| Formula | System | Method | Remark | ¹⁷O quadrupolar coupling constant C_Q [MHz] |
|---|---|---|---|---|
| amorphous Ga-Zn mixed oxide with a molar Ga-to-Zn ratio of 2:1 | O atom (bonded to 2 Ga and 1 Zn; 3.64 Å from the defect) (the higher in coupling of 2 such) at interstitial H (charge -1; as H on metal; nearest metals Zn at 1.6 Å, Ga at 1.9 Å, Ga at 2.9 Å, Ga at 2.9 Å and Ga at 3.0 Å) | LAK on r2SCAN geometries | such values missed their lab check; a learned potential made the glass; usually not the lowest form at this charge | 4.49 |